Computed values

cubic V6RuPd [Pm-3], neutral Ru vacancy (Vac(Ru)), 32-atom cell, from the pure elements; DFT-LDA (remark: doubtful: it includes the strain energy of another functional's geometry); E_form 4.63 eV
monoclinic TaW3SSe7 [Pm], neutral Se vacancy (VSe) (site 1 of 7), 24-atom cell, from the pure elements; HSE06 hybrid DFT (remark: doubtful: it includes the strain energy of another functional's geometry); E_form 3.40 eV
tetragonal MnTi2O4 [I4_1/amd], neutral interstitial H (H(i)), 28-atom cell, from the pure elements; DFT (PBEsol); E_form 0.86 eV
monoclinic Al6P2As3Sb [Pm], neutral Sb antisite on the P site (SbP) (site 1 of 2), 72-atom cell, from the pure elements; DFT (PBEsol); E_form 1.05 eV
tetragonal La2AgSi2 [P4/mbm], neutral interstitial B (B(i)), 30-atom cell, from the pure elements; r2SCAN meta-GGA; E_form 0.58 eV
monoclinic NbVMo8Si6 [C2], neutral Nb antisite on the Mo site (Nb(Mo)), 32-atom cell, from the pure elements; DFT (PBEsol); E_form -0.41 eV
orthorhombic FeInGaO4 [Imma], neutral Ga vacancy (VGa), 28-atom cell, from the pure elements; TM (remark: doubtful: it includes the strain energy of another functional's geometry); E_form 1.12 eV
rhombohedral ordered TiPtGe0.25Si0.75 [R3m], neutral Si vacancy (VSi) (site 3 of 3), 36-atom cell, from the pure elements; r2SCAN meta-GGA; E_form 4.33 eV
trigonal Hf5ZrC3N3 [P3m1], neutral Hf vacancy (VHf) (site 5 of 5), 36-atom cell, from the pure elements; r2SCAN meta-GGA; E_form 2.81 eV
rhombohedral In4NAs2Sb [R3m], neutral Sb antisite on the In site (SbIn) (next to 1 As and 3 N), 32-atom cell, from the pure elements; rev-vdW-DF2 (remark: doubtful: it includes the strain energy of another functional's geometry); E_form 0.88 eV
trigonal VW3CN3 [P3m1], neutral W vacancy (Vac(W)) (site 1 of 3), 32-atom cell, from the pure elements; SOGGA (remark: doubtful: it includes the strain energy of another functional's geometry); E_form 2.94 eV
tetragonal Ti4Zn [I4/mmm], neutral Ti antisite on the Zn site (TiZn), 25-atom cell, Ti-rich; r2SCAN+D3(BJ); E_form 0.78 eV
SrLaPt2P2 [P63/mmc], neutral Pt interstitial, 48-atom cell, from the pure elements; DFT (PBEsol); E_form 1.02 eV
monoclinic SnGe5 [Cm], neutral Sn antisite on the Ge site (SnGe) (site 10 of 10), 36-atom cell, Ge-rich; SevenNet-l3i5 (machine-learned potential); E_form -0.10 eV
orthorhombic Sc5Co2Te [Fmmm], neutral Te antisite on the Co site (TeCo), 32-atom cell, from the pure elements; HSE06 hybrid DFT (remark: doubtful: it includes the strain energy of another functional's geometry); E_form -1.95 eV
hexagonal Y3O [P6_322], neutral Y vacancy (VY), 24-atom cell, Y-rich; r2SCAN meta-GGA; E_form 1.98 eV
NbNi2Sn [Fm-3m], neutral Sn-on-Nb antisite, 32-atom cell, from the pure elements; HSE06 hybrid DFT (remark: doubtful: it includes the strain energy of another functional's geometry); E_form 1.25 eV
orthorhombic YSc2O4 [Cmcm], neutral Sc antisite on the Y site (ScY), 42-atom cell, from the pure elements; DFT (PBEsol); E_form 0.25 eV
monoclinic CdHg2Zn3Te6 [Cm], neutral Hg interstitial (Hg(i)), 36-atom cell, from the pure elements; PET-OMat-S (machine-learned potential); E_form 1.46 eV
tetragonal ordered In0.4Ga0.6P [I-4m2], neutral P vacancy (VP) (next to 4 Ga), 30-atom cell, from the pure elements; DFT-LDA (remark: doubtful: it includes the strain energy of another functional's geometry); E_form 3.74 eV
Sr2NiSi3 [Pmm2], neutral Si vacancy (next to 2 Ni and 1 Si), 24-atom cell, from the pure elements; r2SCAN meta-GGA; E_form 2.38 eV
hexagonal SrAuBi [P6_3/mmc], neutral Sr vacancy (VSr), 24-atom cell, from the pure elements; MACE-MPA-0 (machine-learned potential); E_form 2.85 eV
InGa3P2As2 [R3m], neutral Ga-on-P antisite (site 3 of 4), 48-atom cell, from the pure elements; DFT (PBEsol) (remark: doubtful: it relaxed to a cell whose proportions differ from the given one's by over 8%); E_form 2.21 eV
tetragonal Ba2SrZn [P4/mmm], neutral Zn interstitial (Zn(i)), 32-atom cell, from the pure elements; r2SCAN+SOC (remark: doubtful: it includes the strain energy of another functional's geometry); E_form -0.10 eV
trigonal ordered TaWS1.5Se2.5 [P3m1], neutral S antisite on the W site (SW) (site 2 of 2), 36-atom cell, from the pure elements; rVV10; E_form 4.02 eV
monoclinic Ag3Te [C2/m], neutral Ag vacancy (VAg) (site 2 of 3), 32-atom cell, Te-rich; PET-OMat-S (machine-learned potential); E_form -0.05 eV
HfSn2S3Se3, neutral Sn antisite on the Se site (SnSe) (next to 2 Hf and 1 Sn) in a sheet, 27-atom cell, from the pure elements; SevenNet-l3i5 (machine-learned potential); E_form 1.45 eV
cubic Rh7Ga [Fm-3m], neutral interstitial B (B(i)), 32-atom cell, Ga-rich; TM (remark: doubtful: it includes the strain energy of another functional's geometry); E_form 0.44 eV
BaAlGe [P-6m2], neutral Ba vacancy, 24-atom cell, from the pure elements; DFT-LDA (remark: doubtful: it includes the strain energy of another functional's geometry); E_form 3.13 eV
orthorhombic Ti3WMo2B4 [Amm2], neutral Mo antisite on the Ti site (MoTi) (12-fold site), 30-atom cell, from the pure elements; r2SCAN meta-GGA; E_form 0.58 eV
tetragonal Sc2CuGa2 [P4/mbm], neutral Sc vacancy (VSc), 30-atom cell, from the pure elements; SevenNet-l3i5 (machine-learned potential); E_form 1.98 eV
Chevrel-phase YMo6Se8, neutral Mo antisite on the Se site (MoSe) (next to 4 Mo), 30-atom cell, from the pure elements; r2SCAN meta-GGA; E_form 4.46 eV